When PtPd6Ag in Fm-3m is calculated with r2SCAN, the density is 12.88 g/cm³, the mean distance to the nearest neighbour is 2.779 Å, the lattice constant a is 7.860 Å and the mean distance from the Ag site to its 12 nearest neighbours is 2.779 Å.

When PdCu2Ga in P4/mmm is calculated with HSE06, the volume is 13.3 Å³/atom.